Calculated properties

We ran transition-state theory on HSE06-D3(BJ)//r2SCAN+rVV10 on the etch step (*O)2SiF2 + HF(g) + HF(g) → (*O)SiF3 + *OH + HF(g) (HF breaking the Si-O back bond, with a second HF as the proton's relay; once the site has reacted with 1 HF) on α-cristobalite SiO2(101) with 4.9 NH2 per nm² (1.63 nm² cell) (remark: r2SCAN+rVV10 missed its lab check on barriers; a higher saddle may lie on the way; the surface is metastable, as it has a lower form) and found that its log10 of the rate constant of crossing the barrier in s⁻¹ (from the adsorbed state, 25 °C) is -12.3, its log10 of the rate constant of crossing the barrier in s⁻¹ (from the adsorbed state, 250 °C) is -1.9 and its log10 of the rate constant of crossing the barrier in s⁻¹ (from the adsorbed state, 600 °C) is 3.7.